DFT results

compound  case  functional  remark  result
tetragonal (P42/nmc) HfO2 with Sc on 6.25% of the cation sites and compensating vacancies on 1.56% of the O sites  clamped to the polar phase's (111) plane at +2% biaxial strain, in its own lowest orientation, one quasi-random Hf30Sc2O63 cell  PBEsol  the same calculation in r2SCAN+rVV10 missed its lab check; the tetragonal cell is distorted, and is tetragonal only on average  mean static permittivity (at fixed strain) 31.1; static permittivity normal to the film (at fixed strain, with its fourfold axis at about 55° to the film's normal) 26.0; lowest principal static permittivity (at fixed strain) 19.4; middle principal static permittivity (at fixed strain) 30.3; highest principal static permittivity (at fixed strain) 43.6
ZrO$_{2}$, tetragonal, S.G. P42/nmc, 3.12% of cation sites occupied by Ce  no applied stress, one SQS realization with cell contents Zr$_{31}$CeO$_{64}$  r2SCAN+rVV10  this method missed its lab check  mean static permittivity (at fixed strain) 48.1; lowest principal static permittivity (at fixed strain) 18.8; middle principal static permittivity (at fixed strain) 62.3; highest principal static permittivity (at fixed strain) 63.3
La-doped tetragonal (P42/nmc) ZrO$_{2}$ with La on 12.5% of cation sites and compensating vacancies on 3.12% of O sites  film constrained in plane to the (111) net of the polar phase, biaxially strained by +2%, own lowest-energy orientation, alloy modeled by one Zr$_{28}$La$_{4}$O$_{62}$ SQS  r2SCAN  the same calculation in r2SCAN+rVV10 missed its lab check; the tetragonal cell is distorted, and is tetragonal only on average  mean static permittivity (at fixed strain) 29.0; static permittivity normal to the film (at fixed strain, with its fourfold axis at about 55° to the film's normal) 26.0; lowest principal static permittivity (at fixed strain) 22.4; middle principal static permittivity (at fixed strain) 30.6; highest principal static permittivity (at fixed strain) 34.1
m-phase HfO$_{2}$ (P21/c) with a titanium content of 12.5% of all cations  film constrained in plane to the (001) net of the polar phase, biaxially strained by 0%, own lowest-energy orientation, alloy modeled by one Hf$_{28}$Ti$_{4}$O$_{64}$ SQS  PBEsol  not checked against measurements  mean static permittivity (at fixed strain) 20.7; static permittivity normal to the film (at fixed strain, with its long axis along the film's normal and its twofold axis in the film's plane) 16.6; mean optical permittivity 5.27; lowest principal static permittivity (at fixed strain) 16.1; middle principal static permittivity (at fixed strain) 22.6; highest principal static permittivity (at fixed strain) 23.5
polar orthorhombic (Pca21) HfO$_{2}$ with Sc on 12.5% of the cation sites and compensating vacancies on 3.12% of the O sites  (111)-oriented film at -2% biaxial strain, single Hf$_{28}$Sc$_{4}$O$_{62}$ special quasirandom structure  r2SCAN  not checked against measurements  mean static permittivity (at fixed strain) 21.7; static permittivity normal to the film (at fixed strain) 22.8; mean optical permittivity 4.65; static permittivity along the long axis a (at fixed strain) 18.9; static permittivity along b (at fixed strain) 21.5; static permittivity along the polar axis c (at fixed strain) 24.8
Be-doped tetragonal (P42/nmc) ZrO$_{2}$ with Be on 3.12% of cation sites and compensating vacancies on 1.56% of O sites  film constrained in plane to the (111) net of the polar phase, biaxially strained by -2%, own lowest-energy orientation, alloy modeled by one Zr$_{31}$BeO$_{63}$ SQS  r2SCAN  the same calculation in r2SCAN+rVV10 missed its lab check; the tetragonal cell is distorted, and is tetragonal only on average; linear only in small fields  mean static permittivity (at fixed strain) 44.5; static permittivity normal to the film (at fixed strain, with its fourfold axis at about 55° to the film's normal) 55.6; lowest principal static permittivity (at fixed strain) 19.8; middle principal static permittivity (at fixed strain) 41.1; highest principal static permittivity (at fixed strain) 72.4
P21/c phase of ZrO$_{2}$  polar-phase (011) in-plane lattice, ε$_{∥}$ = +3%, this phase in its lowest-energy epitaxial orientation  LDA  not checked against measurements  mean static permittivity (at fixed strain) 21.5; static permittivity normal to the film (at fixed strain, with its long axis at about 45° to the film's normal, its twofold axis in the film's plane and the normal within its obtuse angle) 22.0; mean optical permittivity 5.52; lowest principal static permittivity (at fixed strain) 18.5; middle principal static permittivity (at fixed strain) 22.7; highest principal static permittivity (at fixed strain) 23.4
polar Pca2₁ Hf$_{0.5}$Zr$_{0.5}$O$_{2}$ with cation-site fractions of 12.5% Y and 12.5% Nb  no applied stress, one SQS realization with cell contents Hf$_{12}$Zr$_{12}$Y$_{4}$Nb$_{4}$O$_{64}$  r2SCAN+rVV10  -  mean static permittivity (at fixed strain) 25.4; static permittivity along the long axis a (at fixed strain) 21.8; static permittivity along b (at fixed strain) 27.4; static permittivity along the polar axis c (at fixed strain) 27.0
monoclinic (P21/c) Hf0.5Zr0.5O2 with Al on 6.25% of the cation sites, Sc on 6.25% of the cation sites and compensating vacancies on 3.12% of the O sites  stress-free, one quasi-random Hf14Zr14Al2Sc2O62 cell  HSE06  -  mean static permittivity (at fixed strain) 18.2; lowest principal static permittivity (at fixed strain) 15.6; middle principal static permittivity (at fixed strain) 18.9; highest principal static permittivity (at fixed strain) 20.0
La/Nb co-substituted HfO$_{2}$ (monoclinic, P21/c) with cation fractions of 6.25% and 6.25%, respectively  film constrained in plane to the (001) net of the polar phase, biaxially strained by 0%, own lowest-energy orientation, alloy modeled by one Hf$_{28}$La$_{2}$Nb$_{2}$O$_{64}$ SQS  LDA  not checked against measurements  mean static permittivity (at fixed strain) 19.1; static permittivity normal to the film (at fixed strain, with its long axis along the film's normal and its twofold axis in the film's plane) 15.7; mean optical permittivity 5.15; lowest principal static permittivity (at fixed strain) 15.4; middle principal static permittivity (at fixed strain) 20.4; highest principal static permittivity (at fixed strain) 21.5
Sn-alloyed anatase TiO$_{2}$ with 1 Sn on the Ti sublattice per 8 formula units  (001) film, 0% epitaxial strain, P$\bar{4}$2m phase, ideal anatase axes, a ≤ b, monodomain, at constant strain and T = 0 K  LDA  the same calculation in r2SCAN+rVV10 missed its lab check  mean static permittivity 40.6; static permittivity normal to the film 23.1; static permittivity along a 49.3; static permittivity along b 49.3; static permittivity along c 23.1
polar orthorhombic (Pca21) ZrO$_{2}$ with Mn on 3.12% of the cation sites and compensating vacancies on 1.56% of the O sites  no applied stress, one SQS realization with cell contents Zr$_{31}$MnO$_{63}$  HSE06  -  mean static permittivity (at fixed strain) 24.7; static permittivity along the long axis a (at fixed strain) 20.9; static permittivity along b (at fixed strain) 26.1; static permittivity along the polar axis c (at fixed strain) 27.0
monoclinic (P21/c) ZrO2 with Ba on 6.25% of the cation sites and compensating vacancies on 3.12% of the O sites  stress-free, one quasi-random Zr30Ba2O62 cell  LDA  -  mean static permittivity (at fixed strain) 19.9; lowest principal static permittivity (at fixed strain) 16.5; middle principal static permittivity (at fixed strain) 21.3; highest principal static permittivity (at fixed strain) 21.9
Gd-doped tetragonal (P42/nmc) Hf$_{0.5}$Zr$_{0.5}$O$_{2}$ with Gd on 12.5% of cation sites and compensating vacancies on 3.12% of O sites  no applied stress, one SQS realization with cell contents Hf$_{14}$Zr$_{14}$Gd$_{4}$O$_{62}$  PBEsol  the same calculation in r2SCAN+rVV10 missed its lab check; the tetragonal cell is distorted, and is tetragonal only on average; nearer to cubic than to tetragonal  mean static permittivity (at fixed strain) 32.3; lowest principal static permittivity (at fixed strain) 27.1; middle principal static permittivity (at fixed strain) 33.3; highest principal static permittivity (at fixed strain) 36.4
polar o-phase (Pca21) Hf$_{0.5}$Zr$_{0.5}$O$_{2}$ containing uncompensated O vacancies at a site concentration of 3.12%  (111)-oriented film at -2% biaxial strain, single Hf$_{16}$Zr$_{16}$O$_{62}$ special quasirandom structure  r2SCAN+rVV10  not checked against measurements  mean static permittivity (at fixed strain) 21.8; static permittivity normal to the film (at fixed strain) 23.0; mean optical permittivity 5.31; static permittivity along the long axis a (at fixed strain) 19.3; static permittivity along b (at fixed strain) 23.0; static permittivity along the polar axis c (at fixed strain) 23.1
perovskite SrTiO$_{3}$ with 1 Sc_Ti and 1 Nb_Ti substitutions in 8 formula units  energetically preferred among the configurations studied, no residual stress, space group No. 8 (Cm), a ≤ b ≤ c (pseudocubic), monodomain at 0 K with strain held fixed  LDA  the same calculation in r2SCAN+rVV10 missed its lab check; a very soft mode makes the permittivity uncertain along one axis; functionals disagree over twofold along one direction; functionals give different space groups; the cell is polar, so this may be a frozen ferroelectric's response; omits the quantum motion that keeps real SrTiO3 non-polar  mean static permittivity 880; static permittivity along a 108; static permittivity along b 1270; static permittivity along c 1270